{"formula": "Ti on Ga's site with added H near the interface of amorphous Al2O3 on β-Ga2O3(-201)", "case": "β-Ga₂O₃, d = 2.3 Å from interface 1", "xc": "HSE06 hybrid DFT", "remark": "one site in one model; its depth differs with its charge; this method missed its lab check", "isotropic Ti-47 hyperfine coupling of the atom with the most spin (charge state +1) [MHz]": 32.6}